DFT (PBE) gives a neutral iron vacancy in NaFeN (Cmc2_1) (under -1% of biaxial strain in the (10-10) plane (on the ordered crystal's own axes), 24-atom cell, from the pure elements) (remark: doubtful) a formation energy of 1.62 eV. DFT (PBE) predicts that Cd substituting for Hg (next to 3 Sb) in K2Hg2BiSb (P-6m2) (1 in 8) (remark: doubtful: it includes the strain energy of another functional's geometry) has a substitution energy of -0.08 eV. PET-MAD-S 1.6 (machine-learned potential) gives a neutral carbon vacancy in Sc4C3N (Pm-3m) (32-atom cell, from the pure elements) a formation energy of -1.92 eV. DFT (PBE) predicts that TaWMo(100) surface (Fmm2) (6.3 Å film) has a surface energy γ of 3.73 J m-2.